First-principles data

* PbSeO3 (P21/m), (001) surface, 6.4 Å film: GGA-PBEsol electron affinity 2.22 eV
* La3ScO6 (Amm2): B3LYP calculated widest gap near the Fermi level 5.536 eV, calculated gap between filled and empty levels 5.536 eV
* K₂Be₂AsP (P6̄m2): GGA-PBEsol lattice constant a 3.792 Å, lattice constant c 10.22 Å
* Cd₂Zn₂Se₃S (Fmm2): GLLB-SC mean electron mass 0.12 m_e
* MgZnGe₂O₆ (R3): GGA-PBE mean electron mass 0.27 m_e
* SnSSe (P3m1), Se-site P (P_Se) (site 1 of 5), 6.67% P: DFT-LDA (remark: doubtful: it relaxed to a cell whose proportions differ from the given one's by over 8%) net spin moment of the cell 0.000 μB, largest spin moment on one atom 0.000 μB
* Ag₆AsPS₈ (Pm): GGA-PBEsol energy of formation -0.14 eV/atom
* zinc-blende GaAs (F-43m): PBEsol+D3(BJ) calculated gap between filled and empty levels 0.063 eV
* In₃GaN₄ (R3m), (112̄0) face, 8.6 Å film: HSE calculated smallest direct gap 1.368 eV
* PtPdGe₂ (Pmn2₁): GGA-PBEsol lattice constant a 3.644 Å, lattice constant b 5.723 Å, lattice constant c 6.139 Å, density 11.59 g/cm³, mean distance to the nearest neighbour 2.485 Å, shortest distance between two atoms 2.480 Å
* GaAlAs2 (P3m1), (11-20) surface, 8.0 Å film: GGA-PBEsol surface energy 0.66 J/m2
* titanium orthosilicate (Pnc2), neutral Ti monovacancy (V_Ti), 24-atom cell: GGA-PBE net spin moment of the cell 4 μB, largest spin moment on one atom 0.574 μB